Simulation summary

Crystal & Space group & Method & Result \\
\hline
monoclinic Ga$_{2}$SnI$_{8}$ & C2/m & r²SCAN+rVV10 & average QTAIM charge of Ga 1.05 e; average QTAIM charge of Sn 0.99 e; average QTAIM charge of I -0.38 e \\
In4GaBi2 & Cmmm & r²SCAN+rVV10 & average QTAIM charge of In 0.11 e; average QTAIM charge of Ga -0.03 e; average QTAIM charge of Bi -0.20 e \\
monoclinic Co$_{3}$RhTe$_{8}$ & C2/m & r²SCAN+rVV10 & average QTAIM charge of Co 0.10 e; average QTAIM charge of Rh -0.26 e; average QTAIM charge of Te 0.00 e \\
orthorhombic ordered Ba$_{0.5}$Sr$_{0.5}$Ag$_{5}$ & Pmmm & r²SCAN & average QTAIM charge of Ba 1.30 e; average QTAIM charge of Sr 1.44 e; average QTAIM charge of Ag -0.27 e \\
triclinic Ag$_{13}$Au$_{2}$ & P$\bar{1}$ & r²SCAN & average QTAIM charge of Ag 0.05 e; average QTAIM charge of Au -0.34 e \\
Ir3Sn4 & R-3m & r²SCAN & average QTAIM charge of Ir -1.06 e; average QTAIM charge of Sn 0.80 e \\
monoclinic RhBiSb & P2$_{1}$/c & r²SCAN & average QTAIM charge of Rh -0.58 e; average QTAIM charge of Bi 0.27 e; average QTAIM charge of Sb 0.31 e \\
VMnFeSi & F-43m & r²SCAN & average QTAIM charge of V 1.03 e; average QTAIM charge of Mn -0.26 e; average QTAIM charge of Fe -0.54 e; average QTAIM charge of Si -0.22 e \\
Ta3W & Cmcm & r²SCAN & average QTAIM charge of Ta 0.29 e; average QTAIM charge of W -0.88 e \\
cubic Ca$_{3}$Al$_{2}$Si$_{3}$O$_{12}$ & Ia$\bar{3}$d & r²SCAN & average QTAIM charge of Ca 1.60 e; average QTAIM charge of Al 2.61 e; average QTAIM charge of Si 3.31 e; average QTAIM charge of O -1.66 e \\
tetragonal Ba$_{2}$PdPt$_{3}$In$_{4}$ & P$\bar{4}$m2 & r²SCAN & average QTAIM charge of Ba 1.32 e; average QTAIM charge of Pd -0.70 e; average QTAIM charge of Pt -1.29 e; average QTAIM charge of In 0.48 e \\
Ca2ScSbO6 & C2/m & r²SCAN & average QTAIM charge of Ca 1.61 e; average QTAIM charge of Sc 2.11 e; average QTAIM charge of Sb 3.08 e; average QTAIM charge of O -1.40 e \\
tetragonal Sr$_{2}$Zn$_{3}$AlSi$_{4}$ & P$\bar{4}$m2 & r²SCAN & average QTAIM charge of Sr 1.38 e; average QTAIM charge of Zn -0.03 e; average QTAIM charge of Al 1.60 e; average QTAIM charge of Si -1.06 e \\
rhombohedral KCd$_{4}$SbP$_{2}$ & R$\bar{3}$m & r²SCAN+rVV10 & average QTAIM charge of K 0.78 e; average QTAIM charge of Cd 0.50 e; average QTAIM charge of Sb -0.75 e; average QTAIM charge of P -1.02 e \\
orthorhombic BaSr$_{6}$Ca$_{5}$ & Immm & r²SCAN & average QTAIM charge of Ba 0.48 e; average QTAIM charge of Sr 0.67 e; average QTAIM charge of Ca -0.90 e \\
orthorhombic La$_{4}$Bi$_{3}$As & Cmmm & r²SCAN+rVV10 & average QTAIM charge of La 1.58 e; average QTAIM charge of Bi -1.54 e; average QTAIM charge of As -1.73 e \\
Np2SnCl8 & C2/m & r²SCAN+rVV10 & average QTAIM charge of Np 2.09 e; average QTAIM charge of Sn 1.36 e; average QTAIM charge of Cl -0.69 e \\
orthorhombic InGa$_{4}$S$_{7}$ & Pmn2$_{1}$ & r²SCAN+rVV10 & average QTAIM charge of In 1.02 e; average QTAIM charge of Ga 1.31 e; average QTAIM charge of S -0.90 e \\
monoclinic Na$_{3}$LiZr$_{2}$S$_{6}$ & C2/m & r²SCAN & average QTAIM charge of Na 0.86 e; average QTAIM charge of Li 0.91 e; average QTAIM charge of Zr 2.24 e; average QTAIM charge of S -1.33 e \\
orthorhombic Ca$_{6}$RhPt & Amm2 & r²SCAN+rVV10 & average QTAIM charge of Ca 1.02 e; average QTAIM charge of Rh -3.14 e; average QTAIM charge of Pt -3.00 e \\
orthorhombic Ba$_{2}$MgP$_{2}$ & Ibam & r²SCAN+rVV10 & average QTAIM charge of Ba 1.31 e; average QTAIM charge of Mg 1.58 e; average QTAIM charge of P -2.11 e \\
monoclinic C$_{6}$H$_{14}$Cl$_{2}$Na$_{2}$O$_{9}$S$_{2}$ & C2/c & r²SCAN+rVV10 & average QTAIM charge of Na 0.90 e; average QTAIM charge of H 0.23 e; average QTAIM charge of C 0.18 e; average QTAIM charge of O -1.35 e; average QTAIM charge of S 3.37 e; average QTAIM charge of Cl -0.32 e \\
monoclinic ZrNiPd & C2/m & r²SCAN & average QTAIM charge of Zr 1.60 e; average QTAIM charge of Ni -0.70 e; average QTAIM charge of Pd -0.91 e \\
tetragonal CuMg$_{2}$GeSe$_{4}$ & I$\bar{4}$2m & r²SCAN+rVV10 & average QTAIM charge of Cu 0.43 e; average QTAIM charge of Mg 1.64 e; average QTAIM charge of Ge 0.80 e; average QTAIM charge of Se -1.13 e \\
Ba6GeP2 & C2/m & r²SCAN+rVV10 & average QTAIM charge of Ba 1.03 e; average QTAIM charge of Ge -2.28 e; average QTAIM charge of P -1.96 e \\
orthorhombic La$_{3}$Au$_{4}$Zn$_{2}$ & Amm2 & r²SCAN & average QTAIM charge of La 1.56 e; average QTAIM charge of Au -1.18 e; average QTAIM charge of Zn 0.02 e \\
tetragonal KPrTiO$_{4}$ & P4/nmm & r²SCAN & average QTAIM charge of K 0.84 e; average QTAIM charge of Pr 2.18 e; average QTAIM charge of Ti 2.27 e; average QTAIM charge of O -1.32 e \\
monoclinic Cs$_{3}$Rb$_{2}$InBr$_{6}$ & C2/m & r²SCAN+rVV10 & average QTAIM charge of Cs 0.83 e; average QTAIM charge of Rb 0.84 e; average QTAIM charge of In 0.72 e; average QTAIM charge of Br -0.81 e \\
tetragonal Y$_{2}$ScAgC & P4/mmm & r²SCAN & average QTAIM charge of Y 1.62 e; average QTAIM charge of Sc 1.46 e; average QTAIM charge of Ag -2.28 e; average QTAIM charge of C -2.42 e \\
orthorhombic Cs$_{2}$PuO$_{3}$ & Cmc2$_{1}$ & r²SCAN+U & average QTAIM charge of Cs 0.82 e; average QTAIM charge of Pu 2.28 e; average QTAIM charge of O -1.31 e \\
monoclinic Rb$_{3}$SnF$_{7}$ & Cm & r²SCAN & average QTAIM charge of Rb 0.92 e; average QTAIM charge of Sn 2.83 e; average QTAIM charge of F -0.80 e \\
monoclinic NaInSi$_{2}$O$_{6}$ & C2/c & r²SCAN & average QTAIM charge of Na 0.89 e; average QTAIM charge of In 2.06 e; average QTAIM charge of Si 3.33 e; average QTAIM charge of O -1.60 e \\